Calculated properties

- ordered Zr₀.₂₅Ti₀.₇₅Si in Pm, #6, (100)-plane biaxial strain: -2.4%: PBE maximum first-shell bond length around silicon 2.850 Å, strain component in the direction normal to (100) 1.307 %
- Ti2CSn MAX phase in P63/mmc: PBEsol (remark: without LO-TO splitting) ω_max(Γ) 629 cm⁻¹
- H2PbRu2As2O10 in C2/m: PBE (remark: not the ground state) maximum local spin moment 0.794 Bohr magnetons
- VSiC₂ in P3m1, #156, using the NbSiC₂ cell parameters: LAK electronic density of states near the Fermi level (within about 0.4 eV) 0.367 states/eV per atom